Calculated properties

formula & symmetry & system & theory & substitution energy [eV] \\
\hline
CaTi2O4 & Cmcm & Cu substituting for Ca, 1 in 6 & PET-OMat-S (machine-learned potential) & 4.23 \\
orthorhombic MnAu$_{2}$ & Pnma & molybdenum incorporated on the manganese sublattice ($\mathrm{Mo_{Mn}}$), 1 in 8 & DFT (PBEsol) & 1.01 \\